transition state of the gas-phase reaction Hf(CH3O)(MeCp)2(CH3) + cyclo[NHSiH2NHSiH2] → Hf(cyclo[NSiH2NHSiH2])(MeCp)2(CH3) + CH3OH, singlet path; second reactant: a molecular model of a silazane ring of two Si; surface modeled: silicon nitride by ωB97X-D3(BJ) → r(H–O) for the bond being formed 1.20 Å, Mayer bond order of the developing hydrogen–oxygen bond 0.46
gas-phase reaction HCl + SiH3OSiOSiH3 → SiHCl(OSiH3)2, second reactant: a molecular model of a twofold Si, which is a silylene; surface modeled: silica by ωB97M-V//ωB97X-D3(BJ) → Eckart tunneling coefficient of the highest-lying transition state at 100 °C 2.3, Eckart tunneling coefficient of the highest-lying transition state at 200 °C 1.7, Eckart tunneling coefficient of the highest-lying transition state at 300 °C 1.4, Eckart tunneling coefficient of the highest-lying transition state at 400 °C 1.3
amorphous gallium zinc oxide (Ga:Zn = 1:5 in atomic ratio) with interstitial hydrogen by HISS (remark: a learned potential made the glass; not checked against measurements; some of its traps are shallow in r2SCAN, and may ionise in a larger cell) → standard deviation of the ε(+1/-1) transition level across defect sites 0.22 eV, standard deviation among sites of the charge-state transition level (+1/-1), after any energetically downhill hop in either charge state 0.23 eV
bare α-Al2O3(0001), Cl atom (bonded to Al of the surface) of reacted GeCl4 (split into Cl3Ge (on Al and O) and Cl (on Al)), coverage 0.73 per nm² by r²SCAN+rVV10 (remark: other products may be lower) → Cl–Al bond length to the surface 2.14 Å, perpendicular height above the outermost heavy atom of the adsorbate-free substrate 2.6 Å
the gas-phase reaction TaF4(NEtMe) → TaHF4 + MeN=CHMe by transition-state theory on ωB97M-V//PBE0-D3(BJ) (remark: not checked against measurements; the saddle lies below the separated products) → log10 of the first-order rate coefficient at the high-pressure limit, in s⁻¹, at 200 °C -5.6, log10 of the first-order rate coefficient at the high-pressure limit, in s⁻¹, at 300 °C -2.3, log10 of the first-order rate coefficient at the high-pressure limit, in s⁻¹, at 400 °C 0.0
clean ruthenium (0001) surface, reaction Ru(tmm)(CO)3 → C7H5O3Ru* + H* (by C-H scission; Ru(tmm)(CO)3 = tricarbonyl(trimethylenemethane)ruthenium) at a full inhibitor layer of butanethiol (bound by BuSH → C4H9S* + ½ H2; 5.7 per nm²), less one molecule per cell,, 1.57 nm² cell, gas at 10 Pa by transition-state theory on rev-vdW-DF2//r²SCAN+rVV10 (remark: not checked against measurements; an unconfirmed saddle; with estimated vibrations) → Arrhenius activation energy of the reaction from the adsorbed state at 250 °C 1.21 eV, log10 of the rate constant from the adsorbed state in s⁻¹ at 250 °C 0.8, log10 of the back-reaction rate constant in s⁻¹ at 250 °C 5.5, log10 of the reaction probability at 250 °C -13.5
a-In–Ga–Zn–O with cation ratio In:Ga:Zn = 4:1:1, O atom (of a hydroxyl; neighbours In at 2.22 Å (which has 6 O), In at 2.28 Å (5 O), In at 2.30 Å (5 O); H at 1.007 Å; 1.01 Å from the defect) at interstitial H (charge +1; as a hydroxyl; nearest metals In at 2.7 Å, Ga at 2.7 Å, In at 2.7 Å, In at 2.8 Å and In at 2.9 Å) by LAK ΔSCF on r²SCAN geometries (remark: a learned potential made the glass; without the cell's charged background, about 0.2 eV higher per unit of positive charge) → O 1s XPS binding energy shift vs. the mean over O atoms in the defect-free film 1.98 eV
hydroxylated m-HfO2(-111) (2.3 terminal OH and 2.3 μ-OH per nm²), band of the O-H stretch of hydrogen-bonded OH bonded to two Hf (the higher in wavenumber of 2 such; one mode per cell) at the reacting site after the step O-H* + HfI4 → O-HfI3* + HI, 1.3 nm² cell by DFT (PBEsol) (remark: not checked against measurements; the product may have lower forms; rough, from few k-points) → sum of the two in-plane components of the infrared intensity per cell 1300 km/mol